crystal	symmetry	case	method	volume [Å³/atom]
Yb4Sb2O	I4/mmm	-	MACE-MPA-0 (machine-learned potential)	25
ZrAl3-type Pd3In	-	-1% biaxial strain parallel to (001)	PET-OMat-S (machine-learned potential)	16
URhIn	P-62m	+1.5% biaxial strain parallel to (0001)	PBEsol	20
VRu4Ge3	I4/mmm	-	BEEF-vdW	14